DFT results

Formula & Functional & Remark & Result \\
\hline
a single Mo adatom on Si(100)-(2×1), with one H on each dimer atom & PBEsol & the same calculation in r2SCAN+rVV10 missed its lab check on barriers; the adatom is metastable, as it's lower once it enters or rearranges the surface; it may sink or react before it hops; it lies within the top layers, so is no ordinary adatom; it has partly or wholly broken a bond of the surface; assumes that the spin changes freely along the path & hopping diffusion barrier in the second easiest direction 1.774 eV \\
single Mn adatom on clean GaN(10$\bar{1}$0) & HSE06//r2SCAN+rVV10 & the same calculation in r2SCAN+rVV10 missed its lab check on barriers & hopping diffusion barrier in the second easiest direction 1.359 eV \\
a single Co adatom on bare α-quartz SiO2(0001), closed by siloxane bridges & rev-vdW-DF2 & the same calculation in r2SCAN+rVV10 missed its lab check on barriers; the search for paths was incomplete; a saddle lies slightly off the traced path & hopping diffusion barrier in the second easiest direction 0.082 eV \\
a single Ru adatom on Mo(100) & r2SCAN+rVV10 & this method missed its lab check on barriers; the slab's magnetism may be an artefact & hopping diffusion barrier in the second easiest direction 1.320 eV; barrier for exchange with a surface atom 1.155 eV \\